## C on O's site near the interface of amorphous SiO2 on amorphous InGaZnO4, 1.7 Å into the amorphous InGaZnO4 from interface 1
r2SCAN results
remark: one site in one model; one charge is only metastable; includes a wider rearrangement of the stack; an unsure charge correction; its depth differs with its charge; the same calculation in HSE06 missed its lab check
+6/+5 CTL referenced to the VBM of amorphous InGaZnO₄: 2.94 eV